{"formula": "gaseous Si(iPr)(OMe)3", "xc": "PBE0-D3(BJ)", "dipole moment μ [D]": 1.16, "highest occupied molecular orbital (HOMO) energy [eV]": -7.60, "calculated E_LUMO − E_HOMO [eV]": 7.41, "zero-point energy (ZPE) [kJ/mol]": 584.6, "S°_298 [J/(mol K)]": 514, "harmonic ν̃ of the most intense IR band [1/cm]": 1147}
{"formula": "molybdenum", "sg": "Im-3m, cubic", "case": "free-standing 2.9 nm thick (110) film, slab of 13 atomic layers, ordered H adlayer (7.1 atoms/nm²) on the top surface, 300 K, transport along [1-1-1], projected onto atomic spheres", "xc": "r²SCAN", "fraction of the ballistic conductance carried by surface states (more than 75% of their weight within 5 Å of the surface) [%]": 12}
{"formula": "amorphous InGaZnO4 of low density (4.75 g/cm³)", "case": "O atom (neighbours Ga at 1.77 Å (which has 4 O), Ga at 1.79 Å (4 O); 2.46 Å from the defect) at an O vacancy (charge 0; the missing O was bonded to 1 In, 2 Ga and 1 Zn; nearest metals Ga at 1.6 Å, In at 2.1 Å, Ga at 2.2 Å, Zn at 2.5 Å and Ga at 2.9 Å)", "xc": "r²SCAN", "remark": "such values missed their lab check; a learned potential made the glass", "¹⁷O quadrupolar coupling constant C_Q [MHz]": -5.67, "electric-field-gradient (EFG) asymmetry η": 0.37}
{"formula": "intermetallic Lu2Pd2Pb", "sg": "P4/mbm, tetragonal", "case": "geometry optimized at the r²SCAN level", "xc": "r2SCAN+SOC + Boltzmann transport with a constant relaxation time", "remark": "the same calculation in r2SCAN missed its lab check on Hall coefficients for a constant mean free path", "weak-field ordinary Hall coefficient at 295 K with the magnetic field along the a axis [×10⁻¹⁰ m³/C]": 1.59, "ordinary part of the weak-field Hall coefficient at 295 K for H//c (R_H < 0 if electron-like) [×10⁻¹⁰ m³/C]": -2.49, "direction-averaged ordinary low-field Hall coefficient R_H at 295 K (negative for electrons) [×10⁻¹⁰ m³/C]": 0.232}
{"formula": "platinum", "sg": "Fm-3m, cubic", "case": "Sn on Pt's site at the coherent twin boundary on (111)", "xc": "RPBE on r2SCAN geometries", "remark": "not checked against measurements", "E_seg at the site nearest the fault plane, negative for binding [eV]": -0.056, "segregation energy at the lowest-energy site near the fault (negative = bound) [eV]": -0.060}
{"formula": "Hf-doped InGaZnO4 (R3m, 25% of Zn sites substituted, 3.1×10²¹ cm⁻³)", "case": "non-SOC calculation, crystal with distinct Ga and Zn layers, ordered array of charge-neutral dopants, undoped lattice constants from r2SCAN", "xc": "LAK on r2SCAN geometries", "remark": "not checked against measurements", "scattering potential of the dopant for conduction electrons (product of cell volume and r.m.s. matrix element, wave vector change 1.12 Å⁻¹, 2.69 eV from the band edge) [eV Å³]": 23}
{"formula": "ZrO2 in the antipolar Pbca structure, dual-substituted on the cation sublattice with 3.12% Sc and 3.12% Ta", "case": "fully relaxed, single Zr30ScTaO64 SQS", "xc": "r2SCAN+rVV10", "effective coordination number around O": 3.4, "average first-shell bond length of O [Å]": 2.143}
{"formula": "the gas-phase reaction In(nacnac)3 → In(nacnac)2 + nacnac", "case": "nacnac: N,N'-dimethyl-2,4-pentanediiminato", "xc": "ωB97M-V//PBE0-D3(BJ)", "remark": "not checked against measurements", "enthalpy of bond dissociation at 298 K [kJ/mol]": 352.9, "reaction Gibbs free energy at 298 K and 1 bar [kJ/mol]": 276, "reaction Gibbs free energy at 500 K and 1 bar [kJ/mol]": 224, "reaction Gibbs free energy at 700 K and 1 bar [kJ/mol]": 173}
{"formula": "intermediate in the aqueous oxidation of the Ge-Si bond of GeF3-SiH3 (a cluster model of SiGe) by H2O2", "case": "3 further explicit waters, etchant at 1 mol/L, multistep oxidation; at this point: with the bond broken and nothing in its place", "xc": "B3LYP-D4/C-PCM", "length of the Ge–Si bond to the leaving group [Å]": 5.913}
{"formula": "indium phosphide", "sg": "F-43m, cubic", "case": "Te on P's site at the coherent twin boundary on (111), rotational twin, defect charge q = +1", "xc": "r2SCAN (VASP)", "remark": "not checked against measurements; uncertain by about 0.005 eV from the potential step across the fault", "dopant segregation energy at the site closest to the fault plane, taken from the side of the polar fault with the lower dopant energy, negative values meaning segregation is favored [eV]": -0.007}
{"formula": "body-centered cubic tantalum", "case": "substitutional cobalt atom", "xc": "r²SCAN", "remark": "the same calculation in PBEsol missed its lab check", "triply degenerate eigenvalue of the elastic dipole tensor (> 0 for dilatation of the crystal) [eV]": -8.9}
{"formula": "reaction Mo((CH3)3CN)2(N(CH3)2)2* → Mo((CH3)3CN)2(N(CH3)2)* + N(CH3)2* on Mo/N-terminated β-Mo2N(001)", "xc": "optB88-vdW//rev-vdW-DF2", "remark": "the same calculation in rev-vdW-DF2 missed its lab check; the program warned about an electronic state", "activation barrier relative to the adsorbed reactant [eV]": 0.78, "TS energy vs. gas-phase reactant [eV]": -4.80}
{"formula": "the reaction H2O* → OH* + H* on Ni-terminated δ-Ni2Si(100) (axes b < a < c)", "xc": "optB88-vdW//rev-vdW-DF2", "remark": "not checked against measurements", "reaction energy with each species adsorbed separately [eV]": -0.25}
{"formula": "β-Ga2O3", "sg": "C2/m", "case": "Na on Ga's site, charge -1, spin 1/2, on the Ga site with 6 O at a mean 2.00 Å, about C1 symmetry, nucleus: Na with 6 O at 2.11 to 2.28 Å, part of the defect, 2.28 Å from the atom with the most spin", "xc": "DD-PBE0 on HSE06 geometries", "C_Q(²³Na) [MHz]": 4.29, "spin density integrated over the atom's Voronoi cell [electrons]": 0.004}
{"formula": "vacancy-compensated Zn-substituted B1-AlN (dopant cation fraction 18.8%, 6.25% of N sites empty)", "case": "fully relaxed, single Al39Zn9N45 SQS", "xc": "HSE06 on r2SCAN+rVV10 geometries", "remark": "this method missed its lab check", "calculated band gap (counting any defect levels) [eV]": 2.78}
{"formula": "amorphous In-Ga-Zn-O (In:Ga:Zn = 1:3:2)", "case": "Ga atom (bonded to 5 O; 3.83 Å from the defect) at interstitial H (charge -1; as H on metal; nearest metals Zn at 1.9 Å, In at 1.9 Å, Ga at 2.6 Å, In at 2.8 Å and Zn at 2.8 Å)", "xc": "r²SCAN", "remark": "not checked against measurements; a learned potential made the glass; usually not the lowest form at this charge; includes a lasting rearrangement of the glass; without the cell's charged background, about 0.2 eV higher per unit of positive charge; with the core hole its sign may differ", "initial-state chemical shift of the Ga 1s binding energy from its mean in the defect-free film [eV]": -0.13, "Ga 1s binding energy shift in the initial-state approximation, relative to the same atom without the defect [eV]": 0.07}